Compound & Case & Method & Remark & Result \\
\hline
clean TiN (100) facet & MoO2Cl2 adsorbed on a full inhibitor layer of 3-hexyne (bound by hexyne → C6H9* + ½ H2; 2.8 per nm²), surface cell area 1.78 nm² & transition-state theory on rev-vdW-DF2//r²SCAN+rVV10 & not checked against measurements; its electronic state is in doubt; with estimated vibrations & Arrhenius activation energy of molecular desorption (400 °C) 2.73 eV; log10 of the rate constant of molecular desorption in s⁻¹ (250 °C) -7.2; log10 of the rate constant of molecular desorption in s⁻¹ (400 °C) -1.3; log10 of the rate constant of molecular desorption in s⁻¹ (550 °C) 2.4 \\
amorphous SiO2 surface bearing 4.1 OH groups per nm² & MoO2Cl2 adsorbed on a full inhibitor layer of butyltrihydroxysilane (bound by Si(nBu)(OH)3 + H* → SiC4H11O2* + H2O; 2.8 per nm²), less one molecule per cell,, surface cell area 1.45 nm² & transition-state theory on optB88-vdW//r²SCAN+rVV10 & not checked against measurements; one patch of a glass that a learned potential made; the slab has a lower form; with estimated vibrations & Arrhenius activation energy of molecular desorption (400 °C) 1.06 eV; log10 of the rate constant of molecular desorption in s⁻¹ (250 °C) 8.2; log10 of the rate constant of molecular desorption in s⁻¹ (400 °C) 10.5; log10 of the rate constant of molecular desorption in s⁻¹ (550 °C) 12.0 \\
amorphous Si3N4 surface with 4.3 NH2 nm⁻² and 4.3 NH nm⁻² & Mo(CO)6 adsorbed on a full inhibitor layer of butylamine (bound by BuNH2 → C4H11N*; 1.7 per nm²), surface cell area 1.16 nm² & transition-state theory on optB88-vdW//r²SCAN+rVV10 & not checked against measurements; one patch of a glass that a learned potential made; the slab has a lower form; with estimated vibrations & Arrhenius activation energy of molecular desorption (250 °C) 0.67 eV; log10 of the rate constant of molecular desorption in s⁻¹ (150 °C) 8.4; log10 of the rate constant of molecular desorption in s⁻¹ (250 °C) 10.0; log10 of the rate constant of molecular desorption in s⁻¹ (350 °C) 11.0 \\
pristine W(110) & (cyclopentadienyl)tris(dimethylamido)hafnium adsorbed on a full inhibitor layer of ethanol (bound by EtOH → C2H5O* + ½ H2; 6.7 per nm²), surface cell area 1.48 nm² & transition-state theory on r²SCAN+rVV10 & not checked against measurements; with estimated vibrations & Arrhenius activation energy of molecular desorption (250 °C) 0.65 eV; log10 of the prefactor of molecular desorption in s⁻¹ (250 °C) 19.1; log10 of the rate constant of molecular desorption in s⁻¹ (150 °C) 11.3; log10 of the rate constant of molecular desorption in s⁻¹ (250 °C) 12.8 \\
amorphous HfO2 surface bearing 6.7 OH groups per nm² & tetrakis(dimethylamido)hafnium adsorbed on a full inhibitor layer of trimethoxy(propyl)silane (bound by Si(nPr)(OMe)3 + H* → SiC5H13O2* + CH4O; 2.5 per nm²), less one molecule per cell,, surface cell area 1.19 nm² & transition-state theory on r²SCAN+rVV10 & not checked against measurements; one patch of a glass that a learned potential made; with estimated vibrations & Arrhenius activation energy of molecular desorption (250 °C) 0.81 eV; log10 of the prefactor of molecular desorption in s⁻¹ (250 °C) 19.1; log10 of the rate constant of molecular desorption in s⁻¹ (150 °C) 9.4; log10 of the rate constant of molecular desorption in s⁻¹ (250 °C) 11.2; log10 of the rate constant of molecular desorption in s⁻¹ (350 °C) 12.5 \\
pristine Ru(0001) & RuO4 adsorbed on a full inhibitor layer of pyridine (bound by pyridine → pyridine*; 2.5 per nm²), less one molecule per cell,, surface cell area 1.57 nm² & transition-state theory on r²SCAN+rVV10 & not checked against measurements; with estimated vibrations & Arrhenius activation energy of molecular desorption (250 °C) 4.61 eV; log10 of the prefactor of molecular desorption in s⁻¹ (250 °C) 17.7; log10 of the rate constant of molecular desorption in s⁻¹ (150 °C) -37.3; log10 of the rate constant of molecular desorption in s⁻¹ (250 °C) -26.7; log10 of the rate constant of molecular desorption in s⁻¹ (350 °C) -19.6 \\
amorphous Al2O3 surface bearing 7.2 OH groups per nm² & tetrakis(dimethylamido)hafnium adsorbed on a full inhibitor layer of bis(dimethylamino)dimethylsilane (bound by SiMe2(NMe2)2 + H* → SiC4H12N* + C2H7N; 1.8 per nm²), less one molecule per cell,, surface cell area 1.11 nm² & transition-state theory on ωB97M-V//r²SCAN+rVV10 & not checked against measurements; crowded by its periodic images; one patch of a glass that a learned potential made; the slab has a lower form; with estimated vibrations & Arrhenius activation energy of molecular desorption (250 °C) 1.48 eV; log10 of the rate constant of molecular desorption in s⁻¹ (150 °C) 4.6; log10 of the rate constant of molecular desorption in s⁻¹ (250 °C) 8.0; log10 of the rate constant of molecular desorption in s⁻¹ (350 °C) 10.3 \\